Compound	Symmetry	System	Theory	Remark	Result
random bcc Mo0.5Nb0.5 alloy	-	-	DFT-r2SCAN	-	cell length a 3.221 Å; mean Mo-Mo bond distance 2.764 Å; mean first-neighbor Mo-Nb distance 2.787 Å; mean Nb-Nb bond distance 2.820 Å
atomic B on Ru(10-15)	-	-	rev-vdW-DF2	this method missed its lab check	ΔE_form (ref. BH3(g) and H2(g)) -1.88 eV
monoclinic HfO2	P21/c	substitutional Os on the Hf site (Os(Hf)), net spin 0 μB at charge -2 and 1 μB at charge -3	DFT-r2SCAN	a lower electronic state was found; one charge is never the lowest (negative U); from an extrapolated curve; such values missed their lab check	reorganisation energy λ for q = -3, starting at the q = -2 equilibrium geometry 2.61 eV
α-quartz SiO2	P3221	substitutional Cr on the Si site (Cr(Si)), charge 0, spin 1, about C2 symmetry, nucleus: O with 2 Si at 1.61 Å, 4.04 Å from the atom with the most spin, mean of 2 alike	DD-PBE0 on HSE06 geometries	-	isotropic part of the ¹⁷O hyperfine tensor -0.48 MHz; electron–nuclear dipolar coupling constant T for ¹⁷O (A∥ = A_iso + 2T) -0.21 MHz; nuclear quadrupole coupling constant of ¹⁷O -5.40 MHz; site spin magnetisation (Voronoi-cell integration) 0.001 electrons
aqueous acid–base equilibrium [Ru(OH)4(H2O)2] ⇌ H⁺ + [Ru(OH)5(H2O)]⁻	-	-	ωB97M-V/SMD//B3LYP-D4 with 12 explicit outer waters	this method missed its lab check; the method's mean absolute error on like measurements is 1.6 log units	acidity constant pK_a at 25 °C 7.8; ΔG°_rxn(25 °C) 44.7 kJ mol⁻¹
triply Ge-backbonded Ge dangling-bond defect with additional H close to where SiO2 meets the (001) face of germanium	-	0.7 Å into the Ge from interface 1	DFT-r2SCAN	one site in one model; a lower structure may be missing; not checked against measurements	BE w.r.t. interstitial H at 7.0 Å into Ge (BE > 0 if bound, E_F = E_VBM of Ge) 1.89 eV; E_b (relative to H_i at 7.0 Å depth in Ge, E_F = E_V + E_g/2 of Ge, positive if bound) 1.89 eV; E_bind w.r.t. interstitial H lying 7.0 Å into the Ge (ε_F = E_CBM of Ge, positive if exothermic) 1.74 eV
indium cluster containing 5 atoms, supported on molybdenum(110)	-	lowest form found, unreacted with the surface	DFT-PBEsol	the same calculation in r2SCAN+rVV10 missed its lab check; a larger cell may hold a lower, longer shape	E_b = [n E_adatom/slab − E_cluster/slab − (n − 1) E_slab]/n 0.22 eV; adatom detachment energy (one atom, final state an isolated adatom) 0.26 eV; binding energy per atom relative to free atoms (positive = bound) 3.57 eV; E_3 + E_2 − E_N (adsorbed clusters, N the total number of atoms) 0.37 eV
a-In–Ga–Zn–O with cation ratio In:Ga:Zn = 4:2:3	-	9 non-hydroxyl O atoms (those within 4 Å of the defect) at interstitial H (charge +1; as a hydroxyl; nearest metals Zn at 2.5 Å, Zn at 2.7 Å, Zn at 2.8 Å, In at 2.9 Å and Ga at 3.6 Å)	DFT-r2SCAN	not checked against measurements; a learned potential made the glass; without the cell's charged background, about 0.2 eV higher per unit of positive charge	average defect-induced change in the initial-state O 1s binding energy of the same atoms 0.14 eV
K segregated at the Σ9 (221)[1-10] symmetric tilt grain boundary in fcc Au	-	substituting on the most compressed Au site, one solute atom per 0.77 nm²	DFT-r2SCAN	this method missed its lab check	E_seg vs. substitutional solute in bulk Au (E_seg < 0: segregation favored) -0.10 eV
hydroxylated α-Al2O3(0001) surface with 15.3 bridging OH groups per nm²	-	band of the bend of OH bonded to two Al (the 2nd highest in wavenumber of 3 such; 2 modes per cell) at the reacting site before the step O-H* + HfI4 → O-HfI3* + HI, 1.4 nm² cell	r2SCAN+rVV10	not checked against measurements; less sure, as it couples to atoms that were held	integrated IR absorption intensity per cell, polarised along the surface normal 3.9 km/mol
Pt	Fm-3m	suspended (110)-oriented film, 0.42 nm in thickness,, 3 atomic layers, 300 K, current along [1-10]	r2SCAN on rescaled PBEsol geometries	not checked against measurements	width-normalized ballistic conductance 8.86 G₀/nm; ballistic conductance normalised to cross-sectional area 1.64 ×10¹⁵ S/m²; ballistic conductance per unit area relative to bulk 0.807; conductivity relative to bulk at the same constant relaxation time 0.944; majority-spin ballistic conductance fraction G_maj/(G_maj + G_min) 45 %
gaseous BCl2(NSi2H6)	-	name: dichloro(disilylamino)borane	ωB97M-V//ωB97X-D3(BJ)	-	cation relaxation energy (E_relaxed − E_neutral geometry) -0.65 eV
β-Ga2O3	C2/m	P on O's site, charge 0, spin 1/2, on the O site with 3 Ga at a mean 1.91 Å, about Cs symmetry, nucleus: O with 3 Ga at 1.85 to 1.95 Å, 2.83 Å from the atom with the most spin, mean of 2 alike	DFT-HSE06	this charge is never the stable one	p-projected spin magnetization within the atom's PAW sphere 0.042 electrons
TiClBr2 + Cl⁻ channel of DEA to gaseous TiCl2Br2	-	-	CCSD(T)//ωB97X-D3(BJ)	not checked against measurements; some of this molecule's thresholds have a large triples correction	thermochemical onset at 0 K 0.47 eV
sinoite (Si2N2O)	-	substitutional Zn on the Si site (Zn(Si)), net spin 3 μB at charge +1 and 2 μB at charge 0, in a metastable form at charge 0	DD-r2SCAN	the spin is unsure	mass-weighted lattice relaxation ΔQ between the +1 and 0 charge states 1.30 amu^½ Å; maximum atomic displacement between charge states +1 and 0 0.12 Å
decomposition of surface-bound SiH2N(CH3)2 to surface-bound N(CH3)2 and SiH2 on silicon-terminated TaSi2(10-12)	-	-	optB88-vdW//rev-vdW-DF2	not checked against measurements	energy of reaction with all species adsorbed separately -0.01 eV
INT2 for Si–O cleavage by HF in the SiO2 cluster model Si(OSiH3)(OH)2-OSiH3 in aqueous solution	-	1 further explicit water, etchant at 1 mol/L, associative path; at this point: adduct	ωB97M-V/SMD//B3LYP-D4	-	Wiberg bond index of the Si–O bond to the leaving group 0.34; partial charge on the central Si from IAO population analysis 1.93 e; charge of the departing O atom in the intrinsic atomic orbital basis -0.84 e; Si-F Wiberg bond order (new bond) 0.53
neutral O atom interacting with a neutral Fe atom in vacuum	-	lowest electronic state found, the interaction energy over the bare nuclei's repulsion	scalar-relativistic r2SCAN	not checked against measurements	screening function at an interatomic distance of 0.9 Å 0.0104; screening function at an interatomic distance of 1 Å 0.00618; screening function at an interatomic distance of 1.1 Å 0.00312; screening function at an interatomic distance of 1.2 Å 0.000745; screening function at an interatomic distance of 1.3 Å -0.000859; screening function at an interatomic distance of 1.4 Å -0.00186
wz-ZnO:Mg (25 at.% of cations) with Mg in unbroken [0001] columns	-	stress-free, Zn36Mg12O48 cell, lowest unconstrained path found for polarization reversal in 48 formula units	HSE06 on r2SCAN+rVV10 geometries	-	calculated bandgap energy (at the transition state) 3.13 eV
H-terminated In0.25Ga0.75N(000-1)	-	reaction Mg(C5H5)2(g) + H* → MgC5H5* + C5H6(g) (exchange with a surface group; the molecule's C atom bonds to the surface group's H atom, and the rest of the molecule stays on the surface) at a surface N atom, H on three top atoms in four, 1.11 nm² cell	transition-state theory on r2SCAN+rVV10	not checked against measurements; a higher saddle may lie on the way; a lower path may exist; one random arrangement of the alloy	log10 k (s⁻¹) for barrier crossing from the adsorbed state, 700 °C 1.4; log10 k (s⁻¹) for barrier crossing from the adsorbed state, 900 °C 3.4; log10 k (s⁻¹) for barrier crossing from the adsorbed state, 1100 °C 4.9
O-vacancy center (2 adjacent O exchanged for 2 N) near the interface in model 2 of the all-amorphous SiO2-on-InGaZnO4 heterostructure	-	6.6 Å into the amorphous InGaZnO4 from interface 1	DFT-HSE06	one site in one model; one charge is only metastable; the defect moves or rebonds away from this site; an unsure charge correction; this method missed its lab check	(+2/+1) charge transition level above the a-InGaZnO4 VBM 4.37 eV
non-crystalline InGaZnO4	-	In atom (neighbours O at 2.07, 2.08, 2.10, 2.14 and 2.26 Å; nearest metal Zn at 2.96 Å; 5.43 Å from the defect) at an O vacancy holding one H (charge 0; as H on metal; the missing O was bonded to 1 In and 3 Zn; nearest metals Zn at 1.7 Å, Zn at 1.9 Å, Zn at 2.6 Å, In at 2.7 Å and Ga at 3.2 Å)	HSE06 on r2SCAN geometries	not checked against measurements; a learned potential made the glass; this method's Ga and In couplings were 30 to 70% too small in two measured radicals; the isotropic part lacks core polarization; this form is never the stable one in HSE06	A_iso(¹¹⁵In) 100 MHz; A_min(¹¹⁵In) (hyperfine principal value of smallest magnitude) 99.0 MHz; ¹¹⁵In hyperfine coupling tensor principal component (intermediate in magnitude) 99.0 MHz; ¹¹⁵In HFCC (largest-magnitude principal component) 103 MHz
SF6 on unpassivated RuAl(110)	-	coverage 1.00 per nm², intact	rev-vdW-DF2	the same calculation in r2SCAN+rVV10 missed its lab check; at best metastable, as a reacted form is lower in r2SCAN+rVV10	adsorption energy, defined as E(adsorbate/surface) − E(surface) − E(free adsorbate) -0.21 eV
Rh(MeCp) adsorbed on Rh(111)	-	-	rev-vdW-DF2	-	net charge of the adsorbed species by Bader analysis 0.28 e; Δφ on adsorption at 1.01 nm² per adsorbate -1.12 eV; highest harmonic vibrational frequency of the adsorbate 3154 cm-1
bare (100) face of TiN	-	reaction [C6H6N]* + MoOCl4 → Cl* + [C6H6N]MoOCl3 at a full inhibitor layer of aniline (bound by aniline → C6H6N* + ½ H2; 4.5 per nm²), 1.78 nm² cell, gas at 10 Pa	transition-state theory on rev-vdW-DF2//r2SCAN+rVV10	not checked against measurements; an unconfirmed saddle; its electronic state is in doubt; other bonds change too; the adsorbed precursor is ionized, so this holds only at about one per cell; with estimated vibrations	log10 of net reaction events per site per second at 250 °C, disregarding competing reactions -3.2; log10 of net reaction events per site per second at 400 °C, disregarding competing reactions -2.9; log10 of net reaction events per site per second at 550 °C, disregarding competing reactions -2.7
Er-doped tetragonal (P42/nmc) HfO2 with Er on 6.25% of cation sites and compensating vacancies on 1.56% of O sites	-	clamped to the polar phase's (001) plane at -2% biaxial strain, in its own lowest orientation, one quasi-random Hf30Er2O63 cell	r2SCAN+rVV10	-	density 10.732 g/cc; effective polar phonon frequency 217 cm-1
gas-phase dissociative electron attachment e⁻ + Hacnac → CH3NHC(CH2)CHC(O)CH3⁻ + H	-	parent molecule: 4-methylamino-3-penten-2-one	r2SCAN-D4//ωB97X-D3(BJ)	not checked against measurements	thermochemical onset at 0 K 1.99 eV
COOH surface species on a NiSi2(111) slab with silicon termination	-	-	optB88-vdW//rev-vdW-DF2	the same calculation in rev-vdW-DF2 missed its lab check	formation energy referenced to gas-phase H2O, CH4 and H2 1.57 eV
diamond cubic Si	Fd-3m	As on Si's site next to Zn on Si's site, charge +1, spin 1, about C3v symmetry, nucleus: Si with 4 Si at 2.33 to 2.36 Å, 3.86 Å from the atom with the most spin, mean of 3 alike	r2SCAN on HSE06 geometries	the ground state is unsure; probably depends on the cell's size; the isotropic part lacks core polarization	²⁹Si isotropic hyperfine coupling constant 1.27 MHz; anisotropic part b of the silicon-29 hyperfine interaction (where A∥ = a + 2b) -0.76 MHz
AlN(0001) surface terminated by NH2 on three quarters of the top Al and by NH3 on the remaining quarter	-	reaction Ru(tmm)(CO)3 → Ru(tmm)(CO)2* + CO (Ru(tmm)(CO)3 = tricarbonyl(trimethylenemethane)ruthenium), 1.00 nm² cell, gas at 10 Pa	transition-state theory on rev-vdW-DF2//r2SCAN+rVV10	not checked against measurements; the polar slab has an unscreened field	−k_B d ln k_des/d(1/T) of the gaseous product at 250 °C 0.07 eV; log10 of the rate coefficient for desorption of the gaseous product in s⁻¹ at 250 °C 12.9
gas-phase dissociative ionization e⁻ + AlH(NHtBu) → AlH + NHtBu⁺ (rearranged) + 2 e⁻	-	-	PBE0-D3(BJ)//ωB97X-D3(BJ)	not checked against measurements	thermochemical onset at 0 K 7.80 eV
nickel silicide NiSi	Pnma	native Ni interstitial (Ni(i)), in an open site, not as a dumbbell, lowest such form found	RPBE + dilute-defect thermodynamics with r2SCAN vibrations	not checked against measurements	log₁₀ of the thermal-equilibrium defect concentration per lattice site at 400 °C at exact stoichiometry -8.3; log₁₀ of the thermal-equilibrium defect concentration per lattice site at 400 °C for an 0.2 at.% Ni excess -3.6; log₁₀ of the thermal-equilibrium defect concentration per lattice site at 400 °C for an 0.2 at.% Si excess -13.5